Calculated properties

IrCdSr2O6 (P21/c, monoclinic), neutral O vacancy defect, O-rich / r2SCAN / formation energy: 3.23 eV
Au2Sr4BaO8 (I4/mmm, tetragonal) / r2SCAN / density: 7.16 g/cm³ / energy above competing phases: -7 meV/atom / cohesive energy: 4.75 eV/atom
In2Zr5C3 (R-3m, rhombohedral) / r2SCAN / shear modulus: 98 GPa / Young's modulus: 238 GPa
PdSi64 (P-43m, cubic), Fe interstitial / r2SCAN, against HSE06's band edges / defect's donor level, below the conduction-band bottom: 0.52 eV / defect's deepest level, from the nearer band edge: 0.52 eV
O'3-NiNaO2(111) surface, on: anion / r2SCAN+U / adsorption energy of H on an anion: -1.57 eV
beta-SnS, neutral S vacancy defect, S-rich / r2SCAN+rVV10 / formation energy: 2.31 eV
SnZn3Cd4Mg8S16 (Cm, monoclinic), no spin / r2SCANh / formation energy: -1.22 eV/atom
AuCa3(031) surface (Pnma, orthorhombic) / r2SCAN / work function: 2.94 eV
MgSb2O6 (P-31m, trigonal), elements: metals / HSE06 / energy of the cheapest swap of two unlike atoms: 3.63 eV
CrMo24W7(311) surface (Fm-3m, cubic), no spin / r2SCAN / surface energy: 3.45 J/m2
MnCa2Si2O7 (P-421m, tetragonal) / HSE06 / computed band gap: 4.52 eV
Y16C28O (P1, triclinic), no spin / r2SCAN / density: 4.58 g/cm³ / cohesive energy: 6.77 eV/atom